DFT results

| Formula | Case | Theory | Remark | Result |
|---|---|---|---|---|
| zinc-blende BN | Cu-for-B substitution, charge 0, spin 1, about C2v symmetry, nucleus: N with 4 B at 1.55 to 1.57 Å, 3.98 Å from the atom with the most spin, mean of 2 alike | PBEsol on HSE06 geometries | - | ¹⁴N Fermi contact hyperfine constant 2.26 MHz; axial part b of the ¹⁴N hyperfine interaction (A∥ = a_iso + 2b) 0.96 MHz; C_Q(¹⁴N) -0.11 MHz; spin-up minus spin-down electron count in the atom's Voronoi cell 0.030 electrons |
| amorphous In-Ga-Zn oxide (In:Ga:Zn = 1:3:6) | Zn atom (bonded to 4 O; 2.53 Å from the defect) at an O vacancy holding two H (charge +2; as one H on metal and a hydroxyl; the missing O was bonded to 1 Ga and 3 Zn; nearest metals Ga at 1.6 Å, Zn at 2.1 Å, Zn at 2.1 Å, Zn at 2.6 Å and In at 3.4 Å) | LAK on r2SCAN geometries | such values missed their lab check; a learned potential made the glass | ⁶⁷Zn NMR quadrupolar coupling parameter C_Q -28.5 MHz |
| CH2CH2I adsorbed on Mo(110) precovered with 10.7 O per nm² | 1.12 nm² cell | RPBE//rev-vdW-DF2 | the same calculation in rev-vdW-DF2 missed its lab check on clean surfaces; the layer rearranges into a higher form than its reference, and a lower one may exist; an adsorbed state may be short-lived; the layer has a lower arrangement that the search missed | ΔE_ads relative to the clean surface (positive = weaker adsorption) 0.46 eV |
| interstitial O near the interface of amorphous HfO2 on amorphous In2O3 | 6.8 Å into the amorphous In2O3 from interface 1, bonded to 1 In + 2 O at charge +2, bonded to 4 In at charge -2 | TASK | one site in one model; the glass itself may hold the carrier; the defect moves or rebonds away from this site; its depth differs with its charge; the same calculation in HSE06 missed its lab check | defect level (+2/0) above E_V of a-In2O3 0.64 eV |